Compound	Space group	Functional	Result
YPt6Cu	No. 123	r2SCAN	interband ε2 (3 eV) 14; interband ε2 (5 eV) 8.5
Sr2PdCu4Ge3	No. 115	r2SCAN	interband ε2 (3 eV) 7.9; interband ε2 (5 eV) 6.3
Au8Zn2Al3	Cmmm	r2SCAN	interband ε2 (3 eV) 5.6; interband ε2 (5 eV) 3.9
TiIn2	No. 65	r2SCAN	interband ε2 (0.5 eV) 49; interband ε2 (0.75 eV) 37; interband ε2 (1 eV) 29; interband ε2 (1.25 eV) 26; interband ε2 (1.5 eV) 25; interband ε2 (2 eV) 22